Simulation summary

When the (111) facet of Rh16W7O42(SO6) (space group Fmmm, orthorhombic) is calculated with r2SCAN meta-GGA, the surface energy γ is 1.47 J/m^2.
When ScTi5N6(10-1) surface (space group C2/m, monoclinic) is calculated with r²SCAN+rVV10, the surface energy γ is 1.77 J/m^2.